First-principles data

The reaction Si-O + H2O → Si-OH + H-O of one molecule with one Si-O bond in glassy SiO2 of low density (transition state for one 1.63 Å Si–O bond chosen for a low TS energy, attacked Si bonded to 4 O, leaving O bonded to 2 Si with a bond angle of 125°) was studied in r2SCAN+rVV10 (remark: the glass is a bond-switching model), where its imaginary wavenumber with the rest of the glass held still equals 801 cm-1, its distance from the attacked Si to the leaving O equals 1.91 Å, its distance from the attacked Si to the molecule's O equals 1.77 Å, its distance from the molecule's O to the transferred H equals 1.26 Å and its distance from the leaving O to the transferred H equals 1.15 Å.